DFT results

Task: estimate the r2SCAN result for Hf2PdSi2 [Immm].
Answer: lattice parameter a 3.792 angstrom, b 5.371 angstrom, c 8.089 angstrom, density 10.47 g/cm3 and ⟨dNN⟩ 2.534 angstrom

Task: estimate the r2SCAN result for BaSrPI [R3m].
Answer: lattice parameter a 4.638 angstrom, c 24.29 angstrom, density 4.214 g/cm3, ⟨dNN⟩ 3.214 angstrom and average distance between I and its 6 nearest neighbours 3.635 angstrom